Calculated properties

According to PBEsol on r²SCAN geometries, interstitial Co in W2C (space group P-31m) (remark: not checked against measurements) has a dissolution energy of Co, referenced to bulk Co of 2.41 eV.
According to RPBE on r²SCAN geometries, Ta on Si's site in MoSi2 (space group I4/mmm) (rich limits set by the pure elements or spontaneous vacancies, ignoring other compounds) (remark: not checked against measurements; may not be converged with the cell's size) has a Ta impurity formation energy in the Mo-rich limit, referenced to bulk Ta of 1.55 eV and a Ta impurity formation energy in the Si-rich limit, referenced to bulk Ta of 2.24 eV.
According to r²SCAN on r²SCAN+rVV10 geometries, one NH3 molecule in amorphous phase of Si4O5N2 (most stable site in a single supercell, center 2.32 Å from the nearest unperturbed host atom, shortest guest–host distance d(N–Si) = 2.01 Å) (remark: not checked against measurements; a learned potential made the glass) has a solution energy E_sol (gas-phase reference, negative = bound) of -0.72 eV.
At the optB86b-vdW on r²SCAN geometries level, a Cu dopant on a C site (Cu(C)) in cubic TiC (space group Fm-3m) (chemical potentials bounded by the elemental phases or spontaneous vacancy formation, competing compounds not considered) (remark: not checked against measurements) shows a Cu impurity formation energy in the Ti-rich limit, referenced to bulk Cu of 2.41 eV and a Cu impurity formation energy in the C-rich limit, referenced to bulk Cu of 3.27 eV.
At the PBEsol on rescaled RPBE geometries level, a B interstitial (B(i)) in hexagonal Co (space group P6_3/mmc) (ferromagnetic host, most favorable position, boron adjacent to 6 cobalt atoms, supplied by B2H6 giving off H2) (remark: the same calculation in RPBE missed its lab check on heats of solution) shows an energy of solution ΔE_sol (ZPE not included) of 0.69 eV and a ZPE-corrected solution energy (ZPE from RPBE) of 0.38 eV.
At the rev-vdW-DF2 on r²SCAN+rVV10 geometries level, one H2O molecule in amorphous phase of Si2N2O (most stable site in a single supercell, center 2.37 Å from the nearest unperturbed host atom, shortest guest–host distance d(H–O) = 1.72 Å) (remark: not checked against measurements; a learned potential made the glass; for the intact gas, which may also react with the glass) shows a solution energy E_sol (gas-phase reference, negative = bound) of -0.57 eV.
At the PBE0-D3(BJ) on r²SCAN+rVV10 geometries level, one N2 molecule in amorphous phase of ZrO2 (most stable site in a single supercell, center 2.06 Å from the nearest unperturbed host atom, shortest guest–host distance d(N–O) = 2.41 Å) (remark: not checked against measurements; a learned potential made the glass; bonds of the glass change; for the intact gas, which may also react with the glass) shows a solution energy E_sol (gas-phase reference, negative = bound) of 1.13 eV.
At the PBEsol on r²SCAN geometries level, Si_i in amorphous MoN (initially placed in the largest voids and relaxed, averaged over sites) (remark: not checked against measurements; a learned potential made the glass) shows an E_sol (ref. bulk Si) of -0.54 eV.
At the r2SCAN meta-GGA level, a Cu dopant on a N site (Cu(N)) in tetragonal TiAlN2 (space group I4_1/amd) (ordered phase of the alloy) (remark: not checked against measurements) shows a dissolution energy of Cu with bulk Cu and N2 as reference states of 8.54 eV.
According to RPBE on r²SCAN geometries, a Ni dopant on a Sc site (Ni(Sc)) in cubic Al3Sc (space group Pm-3m) (remark: not checked against measurements) has a dissolution energy of Ni with elemental bulk Ni and Sc as reference states of 1.67 eV.
At the r2SCAN meta-GGA level, K_i in amorphous Ta2O5 (+1 charge state, Fermi level at the middle of the gap, averaged over supercells using the most stable site in each) (remark: not checked against measurements; a learned potential made the glass) shows an E_sol (ref. bulk K) of -3.35 eV and an E_sol (ref. free K atom) of -4.20 eV.
According to r²SCAN on r²SCAN+rVV10 geometries, one CO molecule in hydrogenated amorphous silicon carbide (SiC:H) with 42% H (modelled as Si40C44H60) (at one cell's lowest site, centred 2.43 Å from the nearest atom of the undisturbed glass, closest contact C to H 2.40 Å) (remark: not checked against measurements; the glass is a bond-switching model; for the intact gas, which may also react with the glass) has a solution energy E_sol (gas-phase reference, negative = bound) of 0.02 eV.
According to r2SCAN meta-GGA, an extra Sn atom in amorphous W2N (relaxed from the largest voids, mean over sites) (remark: not checked against measurements; a learned potential made the glass; the glass settled further at some sites) has an E_sol (ref. bulk Sn) of 0.92 eV.
According to HSE06 on r²SCAN geometries, Ge_i in amorphous Si3N4 (+1 charge state, Fermi level at the middle of the gap, averaged over supercells using the most stable site in each) (remark: not checked against measurements; a learned potential made the glass; the guest binds to a flaw of the glass in some cells; charge or spin leaves the guest in some cells) has an E_sol (ref. free Ge atom) of -1.20 eV.
At the r2SCAN meta-GGA level, Sn on Al's site in TiAl3 (space group I4/mmm) (the lowest of the inequivalent sites) (remark: not checked against measurements) shows a dissolution energy of Sn with elemental bulk Sn and Al as reference states of 0.37 eV.
At the r2SCAN meta-GGA level, C bound to the Al vacancy in cubic RuAl (space group Pm-3m) (4 Ru and 1 Al around C, counting the energy to form the vacancy, diamond as the C source, removed Al placed in a pure Al reservoir) (remark: not checked against measurements) shows an energy of solution ΔE_sol (ZPE not included) of 3.96 eV.